First-principles data

According to r2SCAN, of the electrons alone, at long wavelengths, Zn4Be3Si3O12S (P-43n) has a refractive index of 1.752 and a birefringence of 0.000.